Simulation summary

DFT (LDA) predicts that wurtzite Al0.75Sc0.25N with Hf on 4.17% of the cation sites and C on 4.17% of the anion sites (stress-free, one quasi-random Al34Sc12Hf2C2N46 cell, uniform polarization reversal through the layered hexagonal structure) (remark: not checked against measurements) has a ΔEsw (switching barrier) of 67.9 meV per formula unit, a total energy change on polarization reversal with the dopant configuration frozen of 1.5 meV per formula unit and a switched charge density along c divided by two (Ps) of 108.9 μC/cm2.
HSE06 on r2SCAN+rVV10 geometries predicts that wurtzite GaN co-doped with Ca (16.7% of cation sites) and Ti (16.7% of cation sites) ((0001) film at +2% biaxial strain, one quasi-random Ga32Ca8Ti8N48 cell, uniform polarization reversal through the layered hexagonal structure) (remark: not checked against measurements) has a ΔEsw (switching barrier) of 300.8 meV per formula unit.